Simulation summary

Compound & Symmetry & Case & Method & Substitution energy [eV] \\
\hline
wadsleyite (Mg2SiO4) & Imma & Bi at the Si position, 1-in-4 replacement & MACE-MPA-0 (machine-learned potential) & 6.03 \\